According to HSE06, Li2HgAl2S5 (space group C2) has a calculated E_gap of 3.64 eV. According to G0W0 with spin-orbit coupling, barium lutetium gallium oxide (Ba2LuGa3O8) (space group P4/mmm, tetragonal) has a calculated E_gap of 2.41 eV. At the HSE06 level, AlGa3SbAs3 (space group P3m1, trigonal) shows a calculated E_gap of 0.60 eV. According to HSE06, Pb21BiV6O56P7 (space group R3, rhombohedral) has a calculated E_gap of 3.07 eV. At the HSE06 level, barium plutonium hafnium oxide (Ba4Pu2HfO10) (space group P21/c, monoclinic) shows a calculated E_gap of 2.70 eV. According to HSE06, Na3Ge5SbO14 (space group P321, trigonal) has a calculated E_gap of 3.97 eV. According to HSE06, Ca6Te2O13 (space group P1, triclinic) has a calculated E_gap of 4.52 eV. At the HSE06 level, tungsten iron germanide (WFeGe) (space group F-43m, cubic) shows a calculated E_gap of 0.83 eV. According to r2SCANh, calcium thorium carbide (Ca11ThC24) (space group Pm, monoclinic) has a calculated E_gap of 0.00 eV. According to DD-r2SCANH with spin-orbit coupling, barium palladium oxide (Ba2PdO3) (space group Immm, orthorhombic) has a calculated E_gap of 2.09 eV. According to GW (G₀W₀@r2SCAN), Be2SiC2 (space group P-4m2, tetragonal) has a calculated E_gap of 1.81 eV. At the r2SCAN+rVV10 level, barium zirconium titanium sulfide (Ba2ZrTiS6) (space group P21/c, monoclinic) shows a calculated E_gap of 0.70 eV. According to HSE06, ZnMgSiO4 (space group Pnma, orthorhombic) has a calculated E_gap of 5.24 eV. According to r²SCAN, KZr2NiIr3PdAl2SbAs (space group P3m1) has a calculated E_gap of 0.00 eV. At the r2SCAN+rVV10 level, CdHg2Te2S (space group Cmc21, orthorhombic) shows a calculated E_gap of 0.21 eV. According to HSE06, zinc rhodium oxide (Zn2Rh3O8) (space group R-3m, rhombohedral) has a calculated E_gap of 1.42 eV. According to G0W0 with spin-orbit coupling, magnesium scandium hafnium telluride (MgSc2HfTe6) (space group Fdd2, orthorhombic) has a calculated E_gap of 0.78 eV. According to r²SCAN, Ti9GeS16 (space group C2/m) has a calculated E_gap of 0.00 eV. According to r2SCAN+rVV10, Zn4CuNdSr3Na2Si5 (space group P63mc, hexagonal) (remark: 4f levels left out) has a calculated E_gap of 0.00 eV. According to HSE06, beta-gallium(II) sulfide has a calculated E_gap of 2.29 eV. When it is measured, the band gap is 2.5 eV. According to HSE06, thallium indium aluminum sulfide (Tl4In3AlS8) (space group Cc, monoclinic) has a calculated E_gap of 2.51 eV. At the G0W0 with spin-orbit coupling level, potassium tantalum selenide (K4Ta2Se9) (space group P1, triclinic) shows a calculated E_gap of 3.01 eV. At the r²SCAN level, cadmium beryllium sulfide (Cd3BeS8) (space group R3, rhombohedral) shows a calculated E_gap of 1.90 eV. According to r2SCANh, ErB3C3 (space group P-62m, hexagonal) (remark: 4f levels left out) has a calculated E_gap of 0.90 eV.